{"compound": "dissociation of adsorbed Ir(CO) into Ir* and CO* on Ir(211)", "method": "rev-vdW-DF2", "remark": "this method missed its lab check", "activation barrier from the adsorbed reactant [eV]": 0.45}
{"compound": "process MoO(NH₂)(OH)(a) → MoO(H₂O)(NH)(a) on a β-Mo₂N(001) slab terminated by Mo/N", "method": "rev-vdW-DF2", "remark": "this method missed its lab check", "activation barrier from the adsorbed reactant [eV]": 1.32}
{"compound": "reaction Al(CH3CH(CH2)CH3)(hfac)* → Al(hfac)* + CH3CH(CH2)CH3* on Al-terminated θ-CuAl2(001)", "system": "hfac: hexafluoroacetylacetonate", "method": "RPBE//rev-vdW-DF2", "activation barrier from the adsorbed reactant [eV]": 1.06}
{"compound": "the reaction Ru(CH2CHCH2)(cod)* → Ru(cod)* + CH2CHCH2* on Ru(0001)", "system": "cod: 1,5-cyclooctadiene", "method": "r²SCAN+rVV10//rev-vdW-DF2", "remark": "the same calculation in rev-vdW-DF2 missed its lab check; the saddle has no imaginary mode on a rigid slab", "activation barrier from the adsorbed reactant [eV]": 0.27}
{"compound": "decomposition of surface-bound Al(CH₃CH(CH₂)CH₃)(C5H5) into adsorbed Al(CH₃CH(CH₂)CH₃) and cyclopentadienyl fragments on the (110) face of CoAl terminated by aluminum and cobalt", "method": "RPBE//rev-vdW-DF2", "remark": "the program warned about an electronic state", "activation barrier from the adsorbed reactant [eV]": 0.31}
{"compound": "loss of one O atom from adsorbed OC(O)C(O)O to the Cu(111) surface, leaving OC(O)CO* and O*", "method": "optB88-vdW//rev-vdW-DF2", "remark": "the same calculation in rev-vdW-DF2 missed its lab check", "activation barrier from the adsorbed reactant [eV]": 1.21}
{"compound": "reaction Al(CH3)3* → Al(CH3)2* + CH3* on Al/Ni-terminated NiAl(110) precovered with 5.3 CH3 per nm²", "system": "slab area 0.94 × 10⁻¹⁴ cm² per cell", "method": "optB88-vdW//rev-vdW-DF2", "remark": "the same calculation in rev-vdW-DF2 missed its lab check on clean surfaces' barriers; the saddle has no imaginary mode on a rigid slab", "activation barrier from the adsorbed reactant [eV]": 0.18, "energy of the transition state relative to the gas-phase reactant [eV]": -0.83, "energy of the transition state less that on the clean surface, both relative to the gas [eV]": -0.11}
{"compound": "CH₃C(CH₂)CH₂* → CH₃C(CH)CH₂* + H* on Al/Sc-terminated Al₃Sc(111)", "method": "r²SCAN+rVV10//rev-vdW-DF2", "remark": "the same calculation in rev-vdW-DF2 missed its lab check", "activation barrier from the adsorbed reactant [eV]": 0.86}
{"compound": "reaction RhCp(CO)2* → Rh(cyclo[CCHCHCHCH])(CO)2* + H* on Rh(111) precovered with 12.7 H per nm²", "system": "slab area 1.57 × 10⁻¹⁴ cm² per cell", "method": "RPBE//rev-vdW-DF2", "activation barrier from the adsorbed reactant [eV]": 1.45, "energy of the transition state relative to the gas-phase reactant [eV]": 0.74, "energy of the transition state less that on the clean surface, both relative to the gas [eV]": 0.98}
{"compound": "the reaction RhH(PF3)3* → Rh(PF3)3* + H* on Al/Rh-terminated RhAl(110)", "method": "RPBE//rev-vdW-DF2", "activation barrier from the adsorbed reactant [eV]": 0.10}
{"compound": "the reaction SiH3Cl* → SiH3* + Cl* on Si-terminated C54-TiSi2(111) precovered with 8.8 Si per nm²", "system": "1.36 nm² cell", "method": "rev-vdW-DF2", "remark": "this method missed its lab check on clean surfaces' barriers", "activation barrier from the adsorbed reactant [eV]": 0.59, "reverse activation barrier from the separately adsorbed products [eV]": 1.07, "energy of the transition state relative to the gas-phase reactant [eV]": 0.27}
{"compound": "cyclo[CH(SiCl₃)CHCHCHCH](a) → Cp(a) + SiCl₃(a) step on a NiSi(111) slab with mixed Ni–Si termination", "method": "RPBE//rev-vdW-DF2", "activation barrier from the adsorbed reactant [eV]": 1.46, "energy of the transition state relative to the gas-phase reactant [eV]": 0.91}
{"compound": "reaction MoCpN* → MoN* + (Cp)* on Mo(111)", "method": "rev-vdW-DF2", "remark": "this method missed its lab check; DFT didn't follow the whole path", "activation barrier from the adsorbed reactant [eV]": 0.99}
{"compound": "scission of surface-bound CCCCC into surface-bound CCCC and a carbon adatom on the Al termination of Al₃Ti(110)", "method": "RPBE//rev-vdW-DF2", "activation barrier from the adsorbed reactant [eV]": 1.22}
{"compound": "elementary step SiCl₃F* → SiCl₃* + F* on Si-terminated MoSi₂(10-11) (hexagonal phase)", "method": "optB88-vdW//rev-vdW-DF2", "remark": "the same calculation in rev-vdW-DF2 missed its lab check", "activation barrier from the adsorbed reactant [eV]": 1.07, "energy of the transition state relative to the gas-phase reactant [eV]": 0.55}
{"compound": "B–C bond cleavage (BC* → B* + C*) on the Al termination of RuAl(100)", "method": "r²SCAN+rVV10//rev-vdW-DF2", "remark": "the same calculation in rev-vdW-DF2 missed its lab check", "activation barrier from the adsorbed reactant [eV]": 2.28}